{"compound": "BaPd₂In₃", "space_group": "P6/mmm, No. 191", "method": "r²SCAN", "theoretical band gap Eg [eV]": 0.00}
{"compound": "SrGd₂O₄", "space_group": "Pnma, No. 62", "method": "HSE06", "theoretical Eg^dir [eV]": 5.07, "theoretical electronic band gap Eg with SOC included [eV]": 5.04}
{"compound": "PdPt8", "space_group": "I4/mmm", "method": "r²SCAN", "ΔHf [eV atom⁻¹]": -0.01}
{"compound": "CaCdSn", "space_group": "P6̄2m, No. 189", "method": "rev-vdW-DF2", "ΔHf [eV atom⁻¹]": -0.55}
{"compound": "PdP₃ (palladium triphosphide)", "space_group": "Im3̄, No. 204", "method": "isotropic Eliashberg theory in r2SCAN", "isotropic Eliashberg Tc [K]": 6.3}
{"compound": "(303̄2)-oriented ScPtIn surface", "space_group": "P6̄2m, No. 189", "method": "r²SCAN", "E_vac − EF [eV]": 4.00}
{"compound": "Sn₃S₄", "space_group": "C2/m, No. 12", "method": "r2SCAN+rVV10", "shear modulus μ [GPa]": 21, "Young's modulus of elasticity [GPa]": 54}
{"compound": "Sr3Al2Sn2", "space_group": "Immm", "method": "r2SCAN+rVV10", "shear modulus μ [GPa]": 29, "Young's modulus of elasticity [GPa]": 70}